With HSE06 on r²SCAN geometries, we obtain for an O atom (bonded to 3 Ga; 2.64 Å from the defect) at interstitial H (charge -1; as H on metal; nearest metals Ga at 1.6 Å, Ga at 2.0 Å, Ga at 3.1 Å, Ga at 3.6 Å and Ga at 3.6 Å) in amorphous Ga2O3 (a-Ga2O3) (remark: such values missed their lab check; a learned potential made the glass; usually not the lowest form at this charge) an oxygen-17 quadrupolar coupling C_Q of 6.25 MHz.

Calculations on the band of the antisymmetric deformation of CH3 bonded to Si (mixed with the antisymmetric deformation of CH3 bonded to N; umbrella of CH3 bonded to N; 5 modes per cell) at the reacting site after the step SiMe3* → SiMe2* + Me* (earlier: SiMe3(NMe2) dissociates at its bond to NMe2) on clean Ir(111) surface (slab model with a cell area of 1.0 nm²) with r²SCAN+rVV10 (remark: the product may have lower forms) yield a participation of the named motion in the band of 62 %.

Calculations on the La–Si complex (LaHf–SiHf) in hafnon (HfSiO4) (q = -2, S = 1/2, approximately C1 symmetry) with r²SCAN on HSE06 geometries yield a total hafnium spin population of 0.01 electrons, a total lanthanum spin population of 0.00 electrons, a total oxygen spin population of 0.34 electrons and a total silicon spin population of 0.64 electrons.

Calculations on a C atom (in C2H6GaO; bonded to 2 H, C and Ga) of the adsorbed product of the step O-GaEt2* + H2O → O-GaEt(OH)* + C2H6 (earlier: GaEt3 binds at O-H and loses Et as C2H6) on OH-terminated m-HfO2(-111) (terminal OH: 2.3 nm⁻², bridging OH: 2.3 nm⁻²) (surface coverage 0.76 nm⁻²) with r²SCAN+rVV10 (remark: the product may have lower forms) yield a d_C-H of 1.09 angstrom, a C-C bond distance of 1.53 angstrom, a d_C-Ga of 1.94 angstrom and a height relative to the topmost heavy atom of the surface before adsorption of 2.5 angstrom.

Calculations on the hydrolytic cleavage of the Si-C bond in aqueous SiF3-CH3 (a cluster representing a low-k OSG dielectric) (in neat water with 6 additional explicit waters, associative route) with r²SCAN-D4/SMD//B3LYP-D4 (remark: this method missed its lab check; the change with temperature is unreliable) yield a log10 of the Eyring rate constant per bond (s⁻¹) in pure water at 80 °C of -7.1 and a log10 of the Eyring rate constant per bond (s⁻¹) in pure water at 160 °C of -5.2.

With LAK on r²SCAN geometries, we obtain for an O atom (bonded to 1 In and 2 Ga; 3.56 Å from the defect) at an O vacancy holding one H (charge +1; as H on metal; the missing O was bonded to 1 In, 1 Ga and 1 Zn; nearest metals Zn at 2.0 Å, Ga at 2.0 Å, In at 2.9 Å, Ga at 3.1 Å and Ga at 3.2 Å) in amorphous multicomponent oxide with In, Ga and Zn cations in a mole ratio of 1:2:1 (remark: such values missed their lab check; a learned potential made the glass) an oxygen-17 quadrupolar coupling C_Q of 4.33 MHz.

Calculations on a Zn atom (with a share of the trapped electrons; neighbours O at 1.96, 2.04 and 2.07 Å; nearest metal Zn at 2.36 Å; 3.18 Å from the defect) at interstitial H (charge -1; as a hydroxyl; nearest metals Zn at 2.3 Å, In at 2.5 Å, Ga at 2.8 Å, In at 3.0 Å and Zn at 3.2 Å) in amorphous multicomponent oxide with In, Ga and Zn cations in a mole ratio of 5:1:6 with r2SCAN (remark: a learned potential made the glass; it may ionize in a larger cell; metals trap two of the electrons, and in HSE06 such forms are almost never as stable as charge +1; includes a lasting rearrangement of the glass) yield an increase in s-electron count within the atomic sphere relative to the same atom without the defect of 0.09.

With B3LYP-D4/C-PCM, we obtain for the second saddle point along the reaction path for In–O bond rupture by HF in water-solvated InCl2(H2O)-OIn(OH)2(H2O) (cluster model for In2O3) (3 further explicit waters, etchant at 1 mol/L, a path on which the metal first binds the new group; at this point: In-O breaks) a d(In–O) for the bond to the leaving group of 3.071 angstrom and a magnitude of the imaginary wavenumber of 76 1/cm.